First-principles data

Formula	Method	Length of lattice vector a [angstrom]	Length of lattice vector c [angstrom]	ρ [g/cm³]	Average nearest-neighbor distance ⟨dNN⟩ [angstrom]	measured
h-BN	r²SCAN+rVV10	2.501	6.532	2.329	1.444	a = 2.51, c = 6.69 Å (hexagonal, graphite-like (B12)), density = 2.3 g/cm³ (hexagonal, theoretical full density)